First-principles data

Within B2GP-PLYP-D3(BJ)//ωB97X-D3(BJ), the gas-phase dissociative ionization e⁻ + HCOOMe → CH3OCO + H⁺ + 2 e⁻ (parent molecule: methyl formate) (remark: this method's mean absolute error is over its lab check's limit) is found to have a thermochemical reaction threshold ΔE(0 K) of 17.71 eV.

the gas-phase dissociation ZrCp2Me2⁻ → ZrCp2Me + CH3⁻ was studied in ωB97M-V//ωB97X-D3(BJ) (remark: not checked against measurements), where its E_diss at 0 K equals 2.77 eV.

Within optB88-vdW//rev-vdW-DF2, CHCCH(ads) → CHC(ads) + CH(ads) on PtSi(011) with Si termination, axes b < a < c (remark: the same calculation in rev-vdW-DF2 missed its lab check) is found to have an intrinsic activation energy of the surface step, from the adsorbed reactant of 3.00 eV.

the Mo–Hf pair (neutral atoms, isolated) (lowest electronic state found, relative to the separate atoms) was studied in scalar-relativistic PBE0 (remark: not checked against measurements), where its V(r = 0.8 Å) equals 591.9 eV, its V(r = 0.9 Å) equals 349.9 eV and its V(r = 1 Å) equals 208.5 eV.

Within HSE06, a Ru interstitial (Ruᵢ) in baddeleyite-type hafnium oxide (net spin 1 μB at charge -1 and 0 μB at charge -2) (remark: one charge is never the lowest (negative U); such energies were too low in their lab check) is found to have an E_opt (vertical), electron photoionization to the conduction band from charge -2 of 1.95 eV.

Si–Si bond oxidation in Si(SiH₃)₃-SiH₃ (Si cluster model) by aqueous HO₂⁻ (3 further explicit waters, etchant at 1 mol/L, multistep oxidation) was studied in ωB97M-V/C-PCM//B3LYP-D4 (remark: this method missed its lab check; a structure keeps a stray imaginary mode), where its ΔG(separated reactants → reactant complex) at 25 °C equals 23.7 kJ/mol.

Ge on Zr's site next to interstitial O in monoclinic ZrO2 (P21/c) (charge 0, on the O site with 4 Zr at 2.15 to 2.27 Å, atom: Zr with 8 O at 2.03 to 2.66 Å, 2.7 Å from the defect) was studied in r²SCAN ΔSCF (remark: such values missed their lab check, which had only other elements), where its change in zirconium 3d binding energy from its perfect-crystal value equals -0.15 eV, its initial-state contribution to the Zr 3d core-level shift relative to the perfect crystal equals -0.15 eV and its final-state contribution to the Zr 3d core-level shift relative to the perfect crystal equals 0.00 eV.

the dissociation of SiCl₃OCH(CH₂N(CH₃)₂)(CH₃)* into SiCl₂OCH(CH₂N(CH₃)₂)(CH₃)* and Cl* on Ni/Si-terminated NiSi(111) was studied in RPBE//rev-vdW-DF2 (remark: it probably has a faster way to split), where its transition-state level on the energy profile, with the gas-phase reactant as zero equals 1.39 eV.

the decomposition of surface-bound CHCHO to surface-bound C₂H₂ and oxygen adatom on Ni(111) was studied in rev-vdW-DF2 (remark: this method missed its lab check), where its intrinsic activation energy of the surface step, from the adsorbed reactant equals 0.95 eV.

Within ωB97X-D3(BJ), gaseous MoCp(OMe) (name: (cyclopentadienyl)(methoxo)molybdenum) is found to have a Hirshfeld charge on Mo of 0.41 e, a Cp ligand charge (Hirshfeld) of -0.20 e, a q_Hirshfeld(OMe) of -0.20 e, a Hirshfeld Nα − Nβ for the Mo atom of 1.77, a Hirshfeld spin population of the cyclopentadienyl (Cp) group of 0.19 and a sum of Hirshfeld atomic spin populations over the methoxo ligand of 0.04.

Within LDA, polar orthorhombic (Pca21) HfO2 with Mg on 3.12% of the cation sites and compensating vacancies on 1.56% of the O sites ((001) film at +3% biaxial strain, one quasi-random Hf31MgO63 cell, uniform polarization reversal with oxygen crossing the cation planes, through Pbcm) (remark: the same calculation in r2SCAN+rVV10 missed its lab check; real films switch at far lower fields) is found to have an Ec,int from the path's maximum slope, forward direction of 16.1 MV/cm and an intrinsic Ec from the steepest slope of the path (backward) of 16.0 MV/cm.

gaseous GeH3(iPr) was studied in PBE0-D3(BJ), where its permanent electric dipole moment equals 0.90 D, its E_HOMO equals -7.90 eV, its computed HOMO-LUMO energy gap equals 7.67 eV, its zero-point energy (ZPE) equals 305.8 kJ/mol, its standard-state entropy at 298 K equals 339 J/(mol K) and its harmonic wavenumber of the strongest infrared band equals 2128 1/cm.